DFT results

At the PET-OMat-S (machine-learned potential) level, Fe3NiB4 in Pm shows an E_form of -0.33 eV/atom.

At the r2SCAN meta-GGA level, Pb2CdHg3Se2Te4 in Cm shows an E_form of -0.34 eV/atom.